Computed values

At the optB88-vdW level, orthorhombic Pb3O4 (trilead tetraoxide) [Pbam] (-1% (001) biaxial strain) shows an electron effective mass of 0.51 m_e. According to DFT (r2SCAN), orthorhombic Sc3CuZn2CdSi2 [Amm2] has a volume of 17.0 Å³/atom. At the revPBE0 level, monoclinic C6H18BGaO [P21/c] shows a calculated band gap of 7.77 eV. At the hybrid DFT (HSE06) level, monoclinic ordered Hg0.4Zn0.6Se0.6Te0.4 [Cm] shows a formation energy of -0.55 eV/atom. According to r2SCAN+SOC, MoPtGa [Cmmm] (+2% uniaxial strain along [100]) has a volume of 15.2 Å³/atom. At the HSE12 level, NbMn2Ga [Fm-3m] (spins ferromagnetic) shows a magnetic moment of 1.56 μB/atom. At the hybrid DFT (HSE06) level, orthorhombic IrFeZn6 [Pmm2] (remark: not the ground state) shows a formation energy of -0.11 eV/atom. At the DFT-PBEsol level, rhombohedral Bi2LaGaO6 [R3] (in the unit cell of Bi2LaAlO6) shows a calculated smallest direct gap of 2.897 eV. According to OFR2, trigonal Ru2BiO6 [P-31m] (+1% (0001) biaxial strain) has a volume of 12.5 Å³/atom. At the DFT (r2SCAN) level, tetragonal Mg6FeS6O2 [I4/mmm] shows a calculated band gap of 0.38 eV. At the DFT-PBEsol level, rhombohedral NaNCO [R3m] (at 8 gigapascals) shows a calculated band gap of 4.54 eV. According to OFR2, hexagonal V3Nb3Ge2Si [P-62m] (↑↓↑↓ spin stacking of (0001) planes) has a density of states within about 0.4 eV of the Fermi level of 0.967 states/eV per atom and a largest spin moment on one atom of 0.546 μB. At the DFT-PBEsol level, tetragonal BaZnPb6 [P4/mmm] shows a volume of 32.3 Å³/atom. At the DFT (r2SCAN) level, FeCoGa [P3m1] (on the lattice of FeCoAl) shows a density of states within about 0.2 eV of the Fermi level of 0.654 states/eV per atom, a spin polarisation near the Fermi level of -43.34 % and a largest spin moment on one atom of 2.741 μB. At the OFR2 level, triclinic Ca2VCrF10 [P-1] (at 6 gigapascals) shows a largest spin moment on one atom of 2.818 μB. At the HSE06+BSE level, orthorhombic CH3SiNO [Pnma] ((001) biaxial strain, ε_∥ = +2%, ε_⊥ = 0) shows a binding energy of the lowest direct exciton of 3.050 eV, an energy of the lowest bright exciton of 6.091 eV and a refractive index at 589 nm with excitons of 1.654. At the DFT-PBEsol level, BaSr2CaTe4 [P2/m] shows a lowest optical phonon at the zone centre (negative if imaginary) of 45.05 cm⁻¹. At the PET-MAD-S 1.6 (machine-learned potential) level, hexagonal LaAgPb [P63mc] shows a formation energy of -0.60 eV/atom. According to DFT (r2SCAN), Mo2IrPt5 [Amm2] (+1% biaxial strain in the (001) plane) has a density of states within about 0.2 eV of the Fermi level of 0.734 states/eV per atom, an energy relative to the unstrained cell of 4.314 meV/atom and a mean in-plane stress, positive in tension of 4.685 GPa. At the r2SCANh level, tetragonal RbKCdO2 [I4mm] shows a calculated band gap of 2.77 eV. According to DFT (r2SCAN), tetragonal CrMoO6 [P4/mmm] (at 5 gigapascals) has a calculated band gap of 0.00 eV. According to MACE-MPA-0 (machine-learned potential), cubic NbMnFeGa [P-43m] has a lowest optical phonon at the zone centre (negative if imaginary) of 135.1 cm⁻¹. According to DFT (r2SCAN), tetragonal Hf2MnIr2NiAl2 [P-4m2] (remark: without LO-TO splitting) has a highest zone-center phonon of 325 cm-1. At the DFT (LDA) level, C5H4N2O3Te2 [P-1] (at 2 GPa) shows a calculated band gap of 1.24 eV. According to DFT-PBEsol, C40 chromium disilicide (uniaxially strained by -0.5% along [0001]) has a calculated band gap of 0.33 eV. In experiments on unstrained CrSi2 (P6222), the band gap is 0.3 eV (approximate value). At the DFT (r2SCAN) level, YGaCl6 [R-3] shows an electron effective mass of 0.94 m_e. According to optPBE-vdW, NiCu6Zn [P4/mmm] has a volume of 12.2 Å³/atom. According to rev-vdW-DF2, monoclinic ordered MoTe1.75Se0.25 [Cm] (remark: doubtful: two programs disagree under rev-vdW-DF2) has a hole mass (harmonic mean over directions) of 2.009 m_e. At the HSE06+D3 level, orthorhombic CS2 (carbon bisulfide) [Pbcn] shows a calculated smallest direct gap of 4.106 eV and a hole mass (harmonic mean over directions) of 1.370 m_e. At the DFT (r2SCAN) level, tetragonal NbPSe [P4/nmm] (remark: without LO-TO splitting) shows a highest zone-center phonon of 389 cm-1. At the hybrid DFT (HSE06) level, tetragonal Fe6TlGe [P4/mmm] (remark: doubtful: it relaxed to a cell whose proportions differ from the given one's by over 8%) shows a calculated band gap of 0.00 eV. According to DFT-PBEsol, tetragonal KMnAs [P4/nmm] (at 4.5 gigapascals) has a magnetic moment of 0.47 μB/atom.